First-principles data

* rhombohedral LaAlO3 (R-3c), interstitial Si: HSE (remark: r2SCAN misplaces the host's 4f levels; a lower state may be missing; the host's gap may be too narrow; this method missed its lab check) ε(2+/4+) − Ev 3.44 eV, Ec − ε(2+/4+) 2.04 eV
* Rh interstitial in a-Hf₂Si₂O₅N₂, ground-state site in each structural model, averaged over models: HSE06 on r2SCAN geometries (remark: not checked against measurements; a learned potential made the glass) ε(+/2+) − Ev 1.66 eV, ε(0/+) − Ev 2.43 eV, ε(-/0) − Ev 2.59 eV
* ordered Hf₀.₅Zr₀.₅O₂ (Pc, No. 7), titanium-for-hafnium substitution, spin-polarized, total moment 0 μB at charge state 0 and 1 μB at charge state -1: DD-r2SCAN ε(-/0) − Ev 3.98 eV, Ec − ε(-/0) 2.35 eV
* ordered Sc₀.₁₂₅Al₀.₈₇₅N (Cm, No. 8), silver interstitial defect, chemically ordered alloy: r2SCAN with HSE06 band edges (remark: a lower state may be missing; not converged with the cell's size; less sure for a partly filled d or f shell; the host's gap may be too narrow) ε(-/+) − Ev 4.57 eV, Ec − ε(-/+) 0.77 eV